DFT results

compound & space group & case & theory & remark & result \\
\hline
RhAl & Pm-3m & Pd migration by the vacancy mechanism, on Al's site, paired with a vacancy of Al & r2SCAN & not checked against measurements; an upper bound; activation energies built on it missed their lab check & migration barrier in all three dimensions 3.13 eV; maximum saddle-point energy of the dopant-moving jumps, with the lowest dopant–vacancy pair as zero 1.84 eV \\
TS for inward diffusion of H at Mo(111) & - & 15.5 H nm⁻² adsorbed layer with 8 atoms per cell, most weakly bound atom, between its lowest-energy site at depth 0 to 2.15 Å and that at depth 2.15 to 4.3 Å, other atoms of the layer left on the surface & rev-vdW-DF2 & the saddle leads to a state with another adatom moved & H z-coordinate relative to the top atoms of the clean slab (positive towards vacuum) -2.39 Å; d$_{min}$(H–Mo) 1.76 Å; distance from H to its nearest H neighbor in the adlayer 3.15 Å; Bader charge on H -0.47 e \\
added bromine atom in amorphous Ta$_{2}$N & - & in one cell, at the most stable site, with nearby atoms Ta 2.50, Ta 2.74, Ta 2.75, N 2.87, N 2.87, Ta 2.90, Ta 2.91, Ta 2.92 Å away, without zero-point energy & RPBE on rescaled r2SCAN geometries & not checked against measurements; a most stable site has a host atom moved to another place, and a lower one may have been missed; a learned potential made the glass & dissolution energy per atom from gaseous Br$_{2}$ at the most stable site 0.97 eV \\
adsorbed titanium cluster of 5 atoms on clean GaN(10$\bar{1}$0) & - & lowest total energy among the structures sampled, no cluster-surface reaction & PBEsol & the same calculation in r2SCAN+rVV10 missed its lab check; the intact adatom is only metastable; rests on an intact structure that is metastable against reacting with the surface & cluster binding energy per atom vs. separated adatoms on the surface (positive = bound) 0.08 eV; detachment energy of one atom to an isolated adatom -0.19 eV \\
2H-tungsten diselenide & P6$_{3}$/mmc & O incorporated on the Se sublattice complexed with N incorporated on the Se sublattice, 2H polytype, at the measured lattice, charge -1, C3v symmetry, local vibrational mode: the 3rd highest of 5, shared by the defect's N and O & PBEsol & - & harmonic vibrational frequency 502 cm^-1 \\
B1 lead sulphide & - & I incorporated on the S sublattice & HSE06 & - & d$_{min}$(I–Pb), q = +1 3.21 Å; distance of the I atom from the lattice site, charge +1 0.01 Å \\
one Zr atom filling a single Al vacancy in the top atomic layer of the Al-terminated (110) facet of Al$_{3}$Ti & - & - & RPBE on rescaled rev-vdW-DF2 geometries & the same calculation in rev-vdW-DF2 missed its lab check on pure metals & substitution energy E$_{sub}$ (Zr on the Al site, elemental solid reference states) 0.96 eV; seg. energy (ref. like site at depth 5.4 Å, negative favors this site) -0.22 eV \\
clean β-Ga$_{2}$O$_{3}$(010) surface & - & Si atom (in Cl2HSi; bonded to H and 2 Cl, and to O of the surface) of reacted SiHCl3 (split into Cl2HSi (on Ga and O) and Cl (on Ga)), coverage = 0.73/nm2 & HSE06 ΔSCF on r2SCAN+rVV10 geometries & its lab check passed, but had no case like this; the surface is metastable, as it has a lower form; other products may be lower & Si 2p3/2 BE (vs. E$_{vac}$ of the adsorbate-free surface, one-point calibration to experiment) 109.23 eV \\